| Crystal | Symmetry | Case | Theory | Formation energy [eV] |
|---|---|---|---|---|
| HgZn3S3Se | R3m | neutral Hg-on-S antisite (site 3 of 3), 32-atom cell, from the pure elements | r2SCAN | 3.03 |
| Zr2TiGeO8 | C2/m | neutral O vacancy defect (next to 1 Ge and 2 Zr), 36-atom cell, from the pure elements | HSE06 | 4.34 |